DFT results

Mg2Cd3S5 (R-3m)
functional: hybrid DFT (HSE06)
calculated E$_g$ (direct): 2.417 eV

SbP$_5$ (Cm), As dopant on a P site (site 2 of 5), 1 out of 30
functional: r2SCAN+D3(BJ)
ΔE$_{sub}$: 0.00 eV

Ba2IrO6 (Fm-3m), (111) surface, 14.0 Å film
functional: DFT (r2SCAN)
N(E) within ~0.2 eV of E$_F$: 0.700 states/eV per atom

Li4CuNCl2 (Immm)
functional: SCAN
calculated E$_g$ (direct): 1.519 eV

Pt$_2$PdGe$_4$ (R$\bar{3}$m), (11$\bar{2}$0) facet, 7.9 Å thick film
functional: AM05
N(E) within ~0.2 eV of E$_F$: 0.408 states/eV per atom

Pd$_4$AuSn (C2/m), (100) facet, 8.4 Å thick film
functional: PET-OMAD-S (machine-learned potential)
E$_{surf}$: 1.60 J m-2

HfSnS4 (C2/m)
functional: r2SCAN+D3(BJ)
lattice parameter along the a axis: 12.11 Å
unit cell dimension b: 3.639 Å
cell parameter along the c axis: 6.378 Å

LaNb$_2$Al$_4$ (I4/mmm)
functional: DFT (r2SCAN)
calculated band gap: 0.00 eV

MnFe (P$\bar{6}$m2), (11$\bar{2}$0) facet, 8.5 Å thick film
functional: DFT (r2SCAN)
N(E) within ~0.2 eV of E$_F$: 1.252 states/eV per atom
degree of spin polarisation around E$_F$: -1.13 %
largest local magnetic moment (spin contribution): 3.832 μB

MnAu2Al (P4/mmm), Re substituting for Mn, 1 in 8
functional: DFT (PBEsol)
remark: not the ground state; doubtful
ΔE$_{sub}$: 1.32 eV

perovskite YVO$_3$ (Pnma), (001) facet, 5.2 Å thick film
functional: hybrid DFT (HSE06)
ionization potential (IP): 4.82 eV

Au$_3$In$_4$Sb$_2$ (Immm), (100) facet, 9.3 Å thick film
functional: DFT (r2SCAN)
calculated band gap: 0.00 eV

Ag$_2$GeS$_2$Se (Cmc2$_1$)
functional: r2SCAN+D3(BJ)
remark: doubtful
m$_h$* (harmonic average over directions): 0.832 mₑ

BiGaO$_3$ (P2$_1$/c), Mg dopant on a Ga site, 1 out of 8
functional: hybrid DFT (HSE06)
lattice parameter along the a axis: 7.402 Å
unit cell dimension b: 5.238 Å
cell parameter along the c axis: 8.020 Å
average bond length at the dopant site (5 nearest neighbors): 2.104 Å
ΔV/V (per-atom volumes): -4.654 %

ScIn2CrS6 (R3), neutral Sc-on-In antisite (site 1 of 2), 40-atom cell, from the pure elements
functional: DFT (PBEsol)
E$_{form}$: -3.29 eV

Ca3Pt4Zn7 (P-1), La substituting for Ca (18-fold site), 1 in 6
functional: MACE-MPA-0 (machine-learned potential)
ΔE$_{sub}$: -0.67 eV